Relaxed structures from a DFT study of a Si dangling bond (backed by two Si and one O) near the interface of Al2O3 on Si(001)

They can include metastable forms and reference structures, such as a clean host or a free molecule. Learned potentials proposed many of the starting structures, and made any amorphous part.

A reaction's end (Al54FH5O93Si104), relaxed in r2SCAN:
257
Lattice="10.8885 0 0 0 10.8885 0 0.0498 0.3116 31.9149" pbc="T T T"
O 1.39 4.284 0.131
O 3.994 7.068 0.135
Si 5.09 5.919 0.536
Si 6.017 10.411 0.47
Si 8.338 2.587 0.55
Si 0.158 5.338 0.565
Si 10.667 0.46 0.663
Si 2.992 8.219 0.743
Si 7.742 8.75 0.653
Si 2.479 3.294 0.853
Si 6.841 1.334 1.837
Si 9.51 4.174 1.896
Si 1.34 6.963 1.859
Si 6.784 6.975 1.851
Si 9.487 9.711 1.891
Si 1.395 1.541 1.982
Si 4.112 4.384 2.049
Si 4.29 9.679 1.968
Si 2.834 0.153 3.235
Si 5.5 2.831 3.173
Si 8.17 5.598 3.189
Si 0.01 8.335 3.205
Si 10.864 2.873 3.335
Si 8.186 0.145 3.351
Si 2.679 5.68 3.36
Si 5.516 8.284 3.367
Si 4.133 1.538 4.613
Si 6.831 4.221 4.567
Si 9.532 6.967 4.58
Si 1.403 9.688 4.568
Si 9.542 1.508 4.693
Si 1.359 4.248 4.668
Si 4.09 6.985 4.695
Si 6.86 9.648 4.709
Si 0.053 0.138 5.976
Si 5.473 0.162 6
Si 2.75 2.875 5.984
Si 8.175 2.897 5.996
Si 5.468 5.571 5.965
Si 10.887 5.622 5.989
Si 8.22 8.291 6.027
Si 2.73 8.354 6.003
Si 4.112 4.232 7.337
Si 9.589 9.674 7.35
Si 1.394 1.504 7.35
Si 6.832 1.523 7.365
Si 9.541 4.251 7.356
Si 6.827 6.927 7.351
Si 1.38 6.973 7.353
Si 4.098 9.694 7.362
Si 2.739 0.147 8.726
Si 8.22 0.149 8.7
Si 0.017 2.868 8.7
Si 5.461 2.889 8.708
Si 2.759 5.597 8.693
Si 8.19 5.594 8.728
Si 0.038 8.331 8.722
Si 5.467 8.31 8.701
Si 4.107 1.516 10.049
Si 1.387 4.235 10.043
Si 6.853 9.669 10.049
Si 9.556 1.507 10.098
Si 6.833 4.229 10.08
Si 4.12 6.941 10.078
Si 9.552 6.985 10.062
Si 1.381 9.677 10.105
Si 5.508 0.179 11.374
Si 2.73 2.852 11.396
Si 0.028 5.616 11.381
Si 2.746 8.293 11.432
Si 8.197 8.322 11.449
Si 10.903 0.14 11.485
Si 8.163 2.856 11.451
Si 5.521 5.611 11.452
Si 4.149 4.176 12.704
Si 9.526 4.29 12.719
Si 4.17 9.685 12.681
Si 1.392 1.518 12.818
Si 6.818 1.48 12.848
Si 1.367 6.932 12.794
Si 6.891 6.964 12.864
Si 9.508 9.679 12.863
Si 2.809 5.516 14.017
Si 10.831 2.94 14.066
Si 5.515 8.42 14.11
Si 2.841 10.987 14.069
Si 5.436 2.858 14.176
Si 8.258 5.567 14.239
Si 10.864 8.273 14.18
Si 8.138 0.143 14.287
Si 4.135 6.97 15.266
Si 1.432 4.186 15.374
Si 1.423 9.672 15.381
Si 9.487 1.655 15.528
Si 6.812 4.189 15.547
Si 4.09 1.465 15.567
Si 9.586 6.935 15.695
Si 6.754 9.675 15.728
Si 0.446 0.603 16.426
Si 2.151 2.278 16.579
Si 2.661 8.135 16.625
Si 5.669 5.899 16.652
Si 0.508 5.8 16.767
Si 7.946 2.723 17.049
Si 7.961 8.09 17.035
Si 5.582 0.424 17.104
O 1.562 7.013 17.172
O 6.839 6.893 17.297
O 6.957 1.377 17.516
H 4.867 5.361 17.767
O 3.598 8.715 17.794
H 0.128 0.312 17.852
O 2.205 2.348 18.241
O 0.424 5.027 18.208
O 8.513 8.745 18.399
O 8.29 3.344 18.475
O 5.186 0.366 18.74
Al 1.07 3.621 19.249
Al 1.615 0.843 19.285
O 1.509 10.018 19.264
Al 7.024 0.878 19.414
Al 3.748 8.259 19.452
O 8.786 0.604 19.601
O 2.513 4.67 19.576
O 5.451 7.617 19.583
O 0.345 2.047 19.672
O 5.43 4.696 19.817
Al 1.177 6.042 19.75
O 7.936 5.612 19.853
Al 8.654 9.629 19.934
Al 6.273 6.155 20.018
O 2.265 7.466 19.999
Al 7.641 3.775 20.148
O 10.706 7.2 20.086
O 6.59 2.292 20.313
Al 0.872 8.775 20.347
O 6.914 10.156 20.321
Al 4.435 11.081 20.425
O 2.888 1.032 20.514
Al 9.838 1.596 20.626
Al 3.914 4.423 20.564
O 0.3 4.671 20.58
Al 9.138 6.625 20.7
O 4.293 9.384 20.707
O 10.187 9.624 20.793
Al 6.039 8.694 20.975
O 8.098 8.102 21.083
O 9.083 3.128 21.161
O 4.141 3.022 21.604
O 6.117 6.623 21.77
O 5.239 0.723 21.92
O 10.636 0.928 22.032
O 6.942 4.056 22.043
O 3.421 5.483 22.001
Al 2.82 1.904 22.057
Al 5.858 2.498 22.058
Al 10.458 4.426 22.149
O 1.396 9.207 22.101
O 9.102 5.682 22.227
O 1.54 3.115 22.383
Al 10.659 10.031 22.506
Al 4.667 6.46 22.742
O 6.239 9.129 22.738
O 7.377 1.667 22.903
Al 8.228 8.44 22.885
Al 6.69 10.924 22.893
Al 8.341 3.112 22.968
Al 2.189 4.641 22.986
O 0.735 5.602 23.057
Al 7.238 5.57 23.09
O 4 7.957 23.25
O 10.017 8.297 23.171
O 8.381 10.218 23.22
O 2.191 0.887 23.331
O 10.086 3.157 23.448
Al 2.449 8.768 23.399
Al 0.443 1.789 23.52
O 5.29 2.739 23.933
Al 10.924 6.99 23.947
O 7.674 7.141 23.949
O 5.504 5.565 23.975
O 10.769 10.818 24.23
O 7.967 4.343 24.299
Al 5.003 9.175 24.265
O 2.993 4.144 24.454
O 5.767 10.823 24.491
O 1.487 7.841 24.569
Al 4.764 4.205 24.703
O 3.236 9.761 24.701
Al 9.151 10.496 24.814
Al 2.191 0.436 25.085
Al 5.115 1.428 25.062
O 1.069 2.037 25.309
O 10.274 6.153 25.357
Al 8.886 5.059 25.581
Al 7.413 7.676 25.637
O 5.722 8.28 25.633
O 3.489 1.575 25.677
O 8.559 9.056 25.666
Al 2.355 3.124 25.878
O 8.589 0.636 26.145
Al 2.017 8.434 26.195
O 7.731 6.09 26.43
O 1.475 10.215 26.424
O 5.927 2.052 26.509
O 4.514 4.34 26.479
O 1.859 4.86 26.636
O 3.485 7.427 26.741
O 9.879 4.225 26.807
Al 0.279 5.744 26.929
Al 7.382 1.379 27.141
Al 3.423 5.697 27.062
O 0.818 7.516 27.178
Al 8.255 9.751 27.331
Al 5.202 8.1 27.403
Al 4.754 2.836 27.658
O 7.274 8.283 27.65
Al 0.449 10.89 27.722
O 2.797 2.842 27.763
O 9.966 9.74 27.905
Al 9.672 2.985 27.99
O 7.965 2.647 28.169
Al 7.625 6.585 28.155
O 7.088 10.881 28.164
O 10.624 1.538 28.324
O 5.671 6.536 28.255
O 4.713 9.398 28.389
O 9.443 6.89 28.509
Al 10.643 8.147 28.456
O 4.519 1.317 28.684
O 0.506 5.239 28.694
Al 1.914 4.195 28.764
O 3.33 5.287 28.836
O 1.802 10.956 28.932
O 5.607 3.768 28.955
Al 2.799 1.516 29.098
Al 5.508 10.737 29.081
O 7.957 5.233 29.293
Al 5.009 5.393 29.409
Al 7.295 3.635 29.522
Al 9.813 5.421 29.619
O 9.877 3.522 29.685
O 1.636 2.772 29.878
O 0.513 8.608 29.88
Al 10.872 2.107 30.149
Al 1.376 9.957 30.365
O 5.81 10.884 30.801
F 3.25 1.114 30.925
O 0.376 0.463 31.021
O 5.495 5.542 31.044
O 7.507 3.174 31.159
O 10.251 6.036 31.182
H 8.217 8.676 31.189
H 3.278 2.02 31.392
O 2.522 9.53 31.529
H 3.456 3.127 31.645
O 9.761 2.01 31.9

A reaction's end (Al54FH5O93Si104), relaxed in r2SCAN:
257
Lattice="10.8885 0 0 0 10.8885 0 0.0498 0.3116 31.9149" pbc="T T T"
O 9.642 1.685 0.031
O 3.929 7.047 0.136
O 1.283 4.242 0.239
Si 5.067 5.934 0.501
Si 5.981 10.369 0.468
Si 10.585 0.425 0.618
Si 8.287 2.578 0.559
Si 0.061 5.353 0.606
Si 7.695 8.698 0.649
Si 2.937 8.189 0.784
Si 2.291 3.237 0.99
Si 6.805 1.29 1.829
Si 9.441 4.151 1.923
Si 4.111 4.284 1.924
Si 1.299 6.923 1.888
Si 6.74 6.945 1.87
Si 9.452 9.655 1.866
Si 1.308 1.417 1.999
Si 4.264 9.641 1.977
Si 2.806 0.097 3.247
Si 5.462 2.772 3.157
Si 8.113 5.567 3.216
Si 10.856 8.302 3.216
Si 8.161 0.1 3.33
Si 10.819 2.845 3.338
Si 2.642 5.575 3.305
Si 5.483 8.253 3.381
Si 4.093 1.5 4.613
Si 6.779 4.172 4.568
Si 9.491 6.935 4.59
Si 1.368 9.641 4.578
Si 9.506 1.453 4.689
Si 1.33 4.195 4.67
Si 4.062 6.903 4.66
Si 6.838 9.615 4.71
Si 0.025 0.099 5.982
Si 5.444 0.125 5.994
Si 2.719 2.832 5.992
Si 8.139 2.852 5.987
Si 5.433 5.523 5.97
Si 10.858 5.585 5.984
Si 2.698 8.281 5.98
Si 8.189 8.261 6.038
Si 4.079 4.193 7.345
Si 9.511 4.209 7.346
Si 4.071 9.638 7.34
Si 1.364 1.463 7.356
Si 6.801 1.483 7.366
Si 1.35 6.93 7.356
Si 6.796 6.889 7.35
Si 9.561 9.64 7.358
Si 2.717 0.098 8.715
Si 8.193 0.117 8.705
Si 10.877 2.833 8.7
Si 5.436 2.853 8.71
Si 2.73 5.561 8.698
Si 8.166 5.557 8.722
Si 0.015 8.297 8.724
Si 5.44 8.273 8.699
Si 4.082 1.474 10.043
Si 1.359 4.2 10.045
Si 9.531 1.476 10.101
Si 6.81 4.197 10.08
Si 4.095 6.909 10.08
Si 9.527 6.95 10.06
Si 1.359 9.642 10.107
Si 6.827 9.635 10.05
Si 5.487 0.148 11.377
Si 2.709 2.816 11.391
Si 10.895 5.587 11.384
Si 2.727 8.264 11.436
Si 8.177 8.291 11.448
Si 10.884 0.111 11.486
Si 8.142 2.828 11.454
Si 5.501 5.583 11.452
Si 4.129 4.145 12.699
Si 9.506 4.263 12.722
Si 4.15 9.658 12.686
Si 1.373 1.491 12.819
Si 6.798 1.453 12.85
Si 1.347 6.905 12.797
Si 6.872 6.939 12.866
Si 9.489 9.652 12.863
Si 2.794 5.491 14.015
Si 10.817 2.917 14.066
Si 5.502 8.4 14.114
Si 2.826 10.965 14.073
Si 5.419 2.835 14.176
Si 8.243 5.547 14.242
Si 10.85 8.252 14.182
Si 8.123 11.009 14.29
Si 4.122 6.947 15.264
Si 1.417 4.166 15.374
Si 1.406 9.655 15.385
Si 9.475 1.634 15.529
Si 6.796 4.171 15.546
Si 4.076 1.445 15.57
Si 9.572 6.916 15.698
Si 6.738 9.659 15.735
Si 0.43 0.584 16.438
Si 2.139 2.261 16.584
Si 2.654 8.12 16.624
Si 5.658 5.882 16.655
Si 0.5 5.787 16.767
Si 7.939 2.714 17.049
Si 7.951 8.076 17.04
Si 5.574 0.417 17.115
O 1.553 7.002 17.171
O 6.831 6.875 17.296
O 6.952 1.369 17.518
H 4.854 5.343 17.768
O 3.601 8.701 17.783
H 0.106 0.292 17.86
O 2.213 2.345 18.242
O 0.422 5.018 18.207
O 8.513 8.74 18.394
O 8.289 3.35 18.466
O 5.176 0.371 18.747
Al 1.626 0.852 19.298
Al 1.072 3.628 19.255
O 1.532 10.027 19.257
Al 7.028 0.884 19.423
Al 3.759 8.268 19.448
O 8.791 0.613 19.602
O 2.517 4.677 19.577
O 5.464 7.632 19.575
O 0.349 2.052 19.667
O 5.432 4.716 19.816
Al 1.186 6.051 19.751
O 7.947 5.622 19.852
Al 8.663 9.633 19.931
Al 6.283 6.168 20.017
O 2.276 7.475 19.995
Al 7.655 3.785 20.15
O 10.718 7.213 20.081
O 6.598 2.307 20.311
Al 0.887 8.787 20.345
O 6.921 10.157 20.309
Al 4.436 0.201 20.438
O 2.892 1.044 20.53
Al 9.846 1.603 20.628
Al 3.92 4.438 20.568
O 0.301 4.685 20.578
Al 9.154 6.63 20.702
O 4.3 9.39 20.71
O 10.203 9.643 20.783
Al 6.048 8.7 20.979
O 8.119 8.113 21.082
O 9.093 3.135 21.159
O 4.151 3.036 21.604
O 6.127 6.652 21.764
O 5.258 0.736 21.917
O 10.66 0.945 22.029
O 6.954 4.076 22.041
O 3.434 5.499 22.004
Al 2.822 1.931 22.064
Al 5.869 2.516 22.06
O 1.413 9.231 22.094
Al 10.485 4.438 22.159
O 9.119 5.689 22.228
O 1.547 3.146 22.38
Al 10.673 10.051 22.501
Al 4.68 6.478 22.742
O 6.257 9.151 22.736
O 7.392 1.688 22.901
Al 8.249 8.46 22.883
Al 6.707 10.945 22.895
Al 8.356 3.133 22.968
Al 2.206 4.661 23
O 0.755 5.626 23.055
Al 7.254 5.589 23.094
O 4.016 7.977 23.246
O 10.038 8.318 23.161
O 8.401 10.24 23.208
O 2.204 0.918 23.343
Al 2.47 8.798 23.393
Al 0.453 1.795 23.539
O 10.1 3.167 23.453
O 5.305 2.758 23.932
Al 0.059 7.018 23.944
O 7.694 7.162 23.947
O 5.52 5.581 23.97
O 10.78 10.85 24.227
O 7.984 4.364 24.3
Al 5.023 9.201 24.258
O 3.005 4.159 24.465
O 5.791 10.849 24.491
O 1.507 7.874 24.562
Al 4.778 4.224 24.707
O 3.266 9.796 24.682
Al 9.163 10.529 24.808
Al 2.228 0.462 25.099
Al 5.141 1.453 25.07
O 1.094 2.053 25.33
O 10.299 6.175 25.348
Al 8.905 5.09 25.578
Al 7.441 7.712 25.637
O 5.746 8.304 25.62
O 3.517 1.602 25.692
O 8.593 9.083 25.654
Al 2.383 3.135 25.914
O 8.588 0.662 26.138
Al 2.034 8.458 26.195
O 7.765 6.129 26.43
O 1.514 10.236 26.427
O 5.944 2.085 26.514
O 4.53 4.371 26.477
O 1.876 4.877 26.649
O 3.505 7.454 26.722
O 9.896 4.266 26.81
Al 0.299 5.771 26.925
Al 3.441 5.726 27.049
Al 7.394 1.408 27.15
O 0.831 7.537 27.163
Al 8.291 9.797 27.32
Al 5.222 8.136 27.384
O 7.305 8.329 27.63
Al 4.761 2.853 27.677
Al 0.514 10.943 27.733
O 2.842 2.877 27.814
O 10.005 9.799 27.888
Al 9.691 3.026 27.992
O 7.988 2.677 28.169
O 5.707 6.586 28.241
Al 7.656 6.637 28.152
O 7.116 10.909 28.174
O 10.668 1.598 28.307
Al 10.68 8.205 28.446
O 4.726 9.434 28.363
O 9.464 6.961 28.541
O 4.583 1.365 28.727
O 0.519 5.278 28.696
Al 1.945 4.24 28.755
O 3.35 5.353 28.828
O 5.638 3.824 28.934
O 1.845 11.058 28.939
Al 5.523 10.763 29.076
Al 2.892 1.577 29.314
O 7.989 5.27 29.273
Al 5.035 5.439 29.375
Al 7.318 3.676 29.508
Al 9.829 5.461 29.612
O 9.889 3.551 29.698
O 0.615 8.699 29.821
O 1.659 2.892 29.935
Al 10.933 2.153 30.105
Al 1.448 10.055 30.362
O 5.82 10.825 30.801
O 0.336 0.508 30.99
F 3.161 1.153 30.969
O 5.531 5.613 31.009
O 7.509 3.239 31.159
O 10.228 6.069 31.193
H 8.165 8.606 31.19
H 4.718 2.43 31.49
H 5.184 3.007 31.569
O 2.413 9.541 31.652

A reaction's end (Al54FH5O93Si104), relaxed in r2SCAN:
257
Lattice="10.8885 0 0 0 10.8885 0 0.0498 0.3116 31.9149" pbc="T T T"
O 3.95 7.056 0.107
O 1.331 4.107 0.193
Si 8.303 2.554 0.522
Si 5.077 5.921 0.473
Si 5.945 10.399 0.487
Si 0.154 5.256 0.58
Si 10.599 0.392 0.663
Si 2.974 8.225 0.721
Si 7.662 8.717 0.651
Si 2.368 3.118 1.01
Si 6.807 1.312 1.83
Si 1.325 6.93 1.823
Si 9.46 4.135 1.894
Si 6.723 6.947 1.869
Si 9.423 9.652 1.887
Si 4.089 4.322 1.967
Si 4.248 9.649 2.003
Si 1.257 1.424 2.101
Si 5.462 2.803 3.162
Si 8.121 5.562 3.189
Si 10.859 8.279 3.187
Si 2.781 0.089 3.286
Si 8.143 0.112 3.346
Si 2.669 5.634 3.312
Si 10.772 2.838 3.384
Si 5.473 8.252 3.394
Si 4.095 1.51 4.614
Si 1.329 4.222 4.649
Si 6.787 4.183 4.571
Si 9.494 6.927 4.576
Si 1.349 9.62 4.59
Si 9.47 1.464 4.728
Si 4.047 6.933 4.694
Si 6.823 9.623 4.718
Si 0.01 0.098 5.986
Si 5.434 0.135 6.006
Si 2.713 2.85 5.98
Si 8.115 2.863 6.018
Si 5.432 5.535 5.971
Si 10.857 5.588 5.983
Si 2.687 8.296 6.013
Si 8.189 8.262 6.026
Si 1.359 1.473 7.346
Si 4.074 4.201 7.344
Si 6.783 1.492 7.387
Si 9.509 4.218 7.353
Si 1.34 6.931 7.369
Si 6.795 6.897 7.35
Si 9.551 9.64 7.362
Si 4.06 9.656 7.359
Si 2.707 0.118 8.723
Si 8.185 0.121 8.71
Si 10.874 2.838 8.701
Si 5.42 2.863 8.723
Si 2.726 5.564 8.704
Si 8.163 5.567 8.727
Si 5.436 8.282 8.701
Si 10.894 8.301 8.732
Si 1.355 4.204 10.05
Si 4.071 1.486 10.056
Si 9.527 1.481 10.102
Si 6.805 4.205 10.083
Si 4.091 6.915 10.082
Si 9.52 6.957 10.07
Si 6.82 9.642 10.057
Si 1.351 9.652 10.109
Si 5.48 0.157 11.381
Si 2.701 2.826 11.404
Si 10.891 5.593 11.388
Si 2.722 8.272 11.435
Si 10.879 0.118 11.491
Si 8.137 2.835 11.455
Si 5.498 5.591 11.456
Si 8.171 8.299 11.455
Si 4.126 4.153 12.704
Si 9.502 4.269 12.725
Si 4.145 9.664 12.688
Si 1.367 1.497 12.826
Si 1.344 6.913 12.798
Si 6.795 1.459 12.852
Si 6.867 6.945 12.872
Si 9.484 9.659 12.868
Si 2.792 5.5 14.018
Si 10.812 2.924 14.071
Si 5.497 8.408 14.117
Si 2.821 10.97 14.078
Si 5.415 2.841 14.178
Si 8.239 5.552 14.245
Si 10.846 8.259 14.185
Si 8.12 11.016 14.294
Si 4.119 6.956 15.267
Si 1.416 4.173 15.375
Si 1.401 9.662 15.39
Si 9.472 1.641 15.533
Si 6.791 4.176 15.548
Si 4.075 1.448 15.572
Si 9.57 6.922 15.702
Si 6.737 9.663 15.738
Si 0.428 0.592 16.444
Si 2.14 2.268 16.584
Si 2.652 8.13 16.627
Si 5.654 5.888 16.656
Si 0.502 5.794 16.768
Si 7.935 2.72 17.049
Si 7.949 8.08 17.045
Si 5.575 0.419 17.118
O 1.554 7.009 17.18
O 6.83 6.876 17.303
O 6.952 1.373 17.522
H 4.845 5.354 17.767
O 3.603 8.715 17.782
H 0.105 0.301 17.866
O 2.223 2.353 18.242
O 0.43 5.023 18.208
O 8.509 8.745 18.401
O 8.284 3.358 18.465
O 5.183 0.368 18.752
Al 1.639 0.865 19.3
Al 1.087 3.638 19.256
O 1.544 10.041 19.26
Al 7.033 0.887 19.424
Al 3.769 8.281 19.447
O 8.797 0.618 19.601
O 2.537 4.685 19.567
O 5.473 7.647 19.566
O 0.358 2.063 19.667
Al 1.198 6.065 19.737
O 5.467 4.719 19.81
O 7.962 5.635 19.847
Al 8.67 9.64 19.935
Al 6.3 6.187 19.999
O 2.285 7.487 19.992
Al 7.648 3.797 20.144
O 10.728 7.225 20.072
O 6.603 2.308 20.314
Al 0.898 8.798 20.343
O 6.928 10.165 20.323
Al 4.447 0.201 20.444
O 2.91 1.058 20.529
Al 9.851 1.613 20.623
Al 3.946 4.448 20.552
O 0.321 4.704 20.577
Al 9.166 6.643 20.697
O 4.306 9.391 20.723
O 10.212 9.649 20.785
Al 6.057 8.7 20.988
O 9.1 3.149 21.15
O 8.132 8.123 21.086
O 4.172 3.058 21.611
O 6.136 6.672 21.75
O 5.261 0.742 21.927
O 10.664 0.95 22.026
O 6.964 4.08 22.043
O 3.447 5.527 21.971
Al 2.842 1.948 22.06
Al 5.885 2.513 22.061
Al 10.489 4.451 22.149
O 1.43 9.247 22.093
O 9.125 5.699 22.222
O 1.548 3.151 22.345
Al 10.686 10.056 22.502
Al 4.694 6.489 22.731
O 6.265 9.156 22.747
O 7.414 1.685 22.889
Al 2.213 4.675 22.948
Al 8.264 8.463 22.886
Al 6.713 10.948 22.903
Al 8.367 3.138 22.959
O 0.76 5.632 23.057
Al 7.277 5.593 23.094
O 10.053 8.325 23.167
O 8.406 10.241 23.225
O 2.223 0.937 23.34
O 4.032 7.979 23.272
O 10.111 3.179 23.441
Al 2.486 8.81 23.391
Al 0.462 1.816 23.515
O 5.345 2.732 23.948
O 5.538 5.58 23.949
O 7.709 7.164 23.945
Al 0.07 7.019 23.962
O 10.789 10.865 24.229
O 8.008 4.365 24.3
Al 5.046 9.196 24.28
O 3.051 4.113 24.362
O 5.797 10.852 24.505
O 1.514 7.893 24.555
Al 4.799 4.213 24.666
O 3.271 9.803 24.702
Al 9.178 10.519 24.816
Al 2.218 0.494 25.091
Al 5.127 1.443 25.093
O 1.095 2.088 25.303
O 10.297 6.203 25.375
Al 8.939 5.079 25.584
Al 7.487 7.695 25.644
O 5.807 8.324 25.643
O 3.504 1.621 25.734
O 8.626 9.074 25.666
Al 2.349 3.235 25.846
O 8.607 0.621 26.189
Al 2.079 8.476 26.168
O 4.502 4.362 26.427
O 1.858 4.976 26.394
O 7.769 6.098 26.422
O 1.503 10.255 26.41
O 5.93 2.046 26.557
O 3.558 7.48 26.653
O 9.936 4.247 26.817
Al 3.373 5.747 26.938
Al 0.332 5.758 26.958
Al 7.403 1.395 27.176
O 0.927 7.541 27.191
Al 8.302 9.786 27.337
Al 5.233 8.111 27.382
Al 4.757 2.902 27.648
O 7.402 8.302 27.678
Al 0.456 10.866 27.705
O 2.794 2.977 27.786
O 10.01 9.714 27.933
Al 9.741 2.985 27.976
Al 7.7 6.591 28.146
O 8.023 2.678 28.154
O 5.777 6.595 28.241
O 7.105 10.909 28.215
O 10.645 1.504 28.309
O 4.74 9.434 28.34
O 9.608 6.787 28.405
Al 10.72 8.126 28.453
O 0.671 5.147 28.72
O 3.37 5.481 28.685
O 4.461 1.367 28.755
Al 2.721 1.532 28.904
O 5.671 3.845 28.873
O 1.818 10.915 28.927
Al 2.127 4.223 29.092
Al 5.49 10.766 29.09
O 8.055 5.255 29.297
Al 5.029 5.462 29.345
Al 7.332 3.683 29.488
Al 9.922 5.368 29.589
O 9.938 3.488 29.685
O 1.655 2.593 29.925
O 0.547 8.555 29.917
Al 10.865 2.035 30.15
F 3.557 3.997 30.447
Al 1.383 9.93 30.369
O 5.674 10.901 30.831
O 0.346 0.397 31.034
O 5.603 5.681 30.964
O 7.498 3.163 31.12
H 3.421 3.227 31.202
O 10.323 5.98 31.162
H 8.138 8.638 31.188
O 2.579 9.616 31.528
O 9.719 1.951 31.888
H 3.172 2.499 31.903
